Calculated properties

Hf2InV [#123] by DFT (PBEsol) → reflectance R at λ = 589 nm 51.11 %, index of refraction at 589 nm 4.303, index of refraction at 193 nm 1.137, 193 nm extinction coefficient 1.966
Pb5S2SeTe2 [#107] by GW (G0W0@r2SCAN) → reflectance R at λ = 589 nm 47.91 %, index of refraction at 589 nm 5.030, 589 nm extinction coefficient 1.505, index of refraction at 193 nm 1.106, 193 nm extinction coefficient 1.677
Ni4UZn [#216], biaxial ε∥ = +0.8%, (001) plane by r2SCAN meta-GGA → reflectance R at λ = 589 nm 60.77 %, index of refraction at 589 nm 3.877, 589 nm extinction coefficient 3.968, index of refraction at 193 nm 1.349, 193 nm extinction coefficient 2.526
SiW2 [#162], biaxial ε∥ = +2%, (0001) plane by r2SCAN meta-GGA → reflectance R at λ = 589 nm 50.60 %, index of refraction at 589 nm 4.453, index of refraction at 193 nm 1.635, 193 nm extinction coefficient 2.751
Cs2F5Pt [#123] by r2SCAN meta-GGA (remark: doubtful: the k-mesh, or the interpolation on it, may be too coarse) → reflectance R at λ = 589 nm 4.223 %, index of refraction at 589 nm 0.666, 589 nm extinction coefficient 0.077
Cd2SSn2Te3 [#99] by v2-sregTM → reflectance R at λ = 589 nm 49.44 %, index of refraction at 193 nm 1.198, 193 nm extinction coefficient 1.908
Cr2B [I4/mcm], +1% uniaxial strain along [001] by r2SCAN meta-GGA → reflectance R at λ = 589 nm 60.12 %, index of refraction at 589 nm 3.556, 589 nm extinction coefficient 3.861, index of refraction at 193 nm 1.337, 193 nm extinction coefficient 2.482
GaSnY [#191], at the lattice parameters of PuGaSn by r2SCAN meta-GGA → reflectance R at λ = 589 nm 64.99 %, index of refraction at 589 nm 3.367, 589 nm extinction coefficient 4.404, index of refraction at 193 nm 0.730, 193 nm extinction coefficient 2.502
Hf6CrSn2 [P-62m], +1.2% biaxial strain in the (10-10) plane by DFT (PBEsol) → reflectance R at λ = 589 nm 51.50 %, index of refraction at 589 nm 3.456, 589 nm extinction coefficient 2.940, index of refraction at 193 nm 1.776, 193 nm extinction coefficient 2.252
CuIn2NaSe4 [#40] by SCAN → reflectance R at λ = 589 nm 22.31 %, index of refraction at 589 nm 2.699, 589 nm extinction coefficient 0.462, index of refraction at 193 nm 2.130, 193 nm extinction coefficient 1.685
Ag4Ni5 [#139] by r2SCAN meta-GGA → reflectance R at λ = 589 nm 61.45 %, index of refraction at 589 nm 2.020, 589 nm extinction coefficient 3.441, index of refraction at 193 nm 1.196, 193 nm extinction coefficient 1.492
YCoIn5 [P4/mmm], +0.8% uniaxial strain along [001] by DFT (PBEsol) → reflectance R at λ = 589 nm 64.81 %, index of refraction at 589 nm 3.914, 589 nm extinction coefficient 4.511, index of refraction at 193 nm 0.764, 193 nm extinction coefficient 2.276
ScBiSb2S3Te3 [Pm] by r2SCAN+D3(BJ) → reflectance R at λ = 589 nm 51.49 %, index of refraction at 589 nm 5.029, index of refraction at 193 nm 0.987, 193 nm extinction coefficient 1.665
CdAs2 [I4122], +2% biaxial strain in the (110) plane by DFT-LDA → reflectance R at λ = 589 nm 51.15 %, index of refraction at 589 nm 4.839, 589 nm extinction coefficient 2.351, index of refraction at 193 nm 1.065, 193 nm extinction coefficient 2.198
OSr2Te [#129] by G0W0+BSE → reflectance R at λ = 589 nm 17.04 %, index of refraction at 589 nm 2.406
CoCuRu6 [#200] by DFT (PBEsol) → reflectance R at λ = 589 nm 69.52 %, index of refraction at 589 nm 2.663, index of refraction at 193 nm 0.800, 193 nm extinction coefficient 2.373
B6Mn2Sc [#71] by DFT (PBEsol) → reflectance R at λ = 589 nm 52.32 %, index of refraction at 589 nm 2.678, 589 nm extinction coefficient 2.990, index of refraction at 193 nm 1.782, 193 nm extinction coefficient 2.230
Se3Sn2Zn [#139] by r2SCAN meta-GGA → reflectance R at λ = 589 nm 48.15 %, index of refraction at 589 nm 4.509, 589 nm extinction coefficient 2.106, index of refraction at 193 nm 1.262, 193 nm extinction coefficient 1.730
Br6Cs2MgPd [#139] by DFT (PBEsol) → reflectance R at λ = 589 nm 20.37 %, index of refraction at 589 nm 2.135, 589 nm extinction coefficient 0.947, index of refraction at 193 nm 2.347, 193 nm extinction coefficient 0.718
MnTiW2 [#129], biaxial ε∥ = +2.4%, (001) plane by LAK → reflectance R at λ = 589 nm 56.01 %, index of refraction at 589 nm 4.090, 589 nm extinction coefficient 3.359, index of refraction at 193 nm 1.169, 193 nm extinction coefficient 2.962
Al2Ru [#139], uniaxial strain ∥ [110]: +2% by TASK → reflectance R at λ = 589 nm 39.97 %, index of refraction at 589 nm 4.318, 589 nm extinction coefficient 0.700, index of refraction at 193 nm 2.219, 193 nm extinction coefficient 2.486
CuRhTi4 [#65], at the lattice parameters of Hf4RhCu by r2SCAN meta-GGA → reflectance R at λ = 589 nm 61.91 %, index of refraction at 589 nm 2.249, 589 nm extinction coefficient 3.614, index of refraction at 193 nm 0.972, 193 nm extinction coefficient 1.671
ZrNbCN [Pmma] by AM05 → reflectance R at λ = 589 nm 36.74 %, index of refraction at 589 nm 2.463, 589 nm extinction coefficient 1.892, index of refraction at 193 nm 2.126, 193 nm extinction coefficient 2.263
Hg4SSe3 [#6] by HSE12 (remark: doubtful: the cells may differ in a second way, such as a distortion that only some of them made, so their differences needn't come from the stated change) → reflectance R at λ = 589 nm 24.01 %
Au3W [#194] by r2SCAN meta-GGA → reflectance R at λ = 589 nm 52.09 %, index of refraction at 589 nm 2.934, 589 nm extinction coefficient 3.003, index of refraction at 193 nm 1.355, 193 nm extinction coefficient 2.412
Ge4NbTi2Zr3 [#38], biaxial ε∥ = +0.8%, (100) plane by r2SCAN meta-GGA → reflectance R at λ = 589 nm 49.47 %, index of refraction at 589 nm 3.439, 589 nm extinction coefficient 2.741, index of refraction at 193 nm 2.127, 193 nm extinction coefficient 2.600
C2Mg [#136], biaxial ε∥ = +1.6%, (001) plane by HSE06+BSE → reflectance R at λ = 589 nm 12.53 %, index of refraction at 589 nm 2.096
Al6NbTi [#67] by rev-vdW-DF2 → reflectance R at λ = 589 nm 51.49 %, index of refraction at 589 nm 4.634, 589 nm extinction coefficient 2.543, index of refraction at 193 nm 0.842, 193 nm extinction coefficient 3.189
Ag2AuCu5 [#38], external pressure of 15 GPa by r2SCAN meta-GGA → reflectance R at λ = 589 nm 79.24 %, 589 nm extinction coefficient 3.519, 193 nm extinction coefficient 1.512
ZrAgGe [P4/nmm] by DFT (PBEsol) → reflectance R at λ = 589 nm 47.51 %, index of refraction at 589 nm 3.528, 589 nm extinction coefficient 2.526, index of refraction at 193 nm 1.553, 193 nm extinction coefficient 2.383
AgO3Y [#167], at the lattice parameters of YCuO3 by r2SCAN meta-GGA → reflectance R at λ = 589 nm 59.17 %, index of refraction at 589 nm 0.884, 589 nm extinction coefficient 2.261, index of refraction at 193 nm 2.011, 193 nm extinction coefficient 0.359
PtTa [#221] by AM05 → reflectance R at λ = 589 nm 80.27 %, index of refraction at 589 nm 0.662, 589 nm extinction coefficient 3.263, index of refraction at 193 nm 1.776, 193 nm extinction coefficient 2.821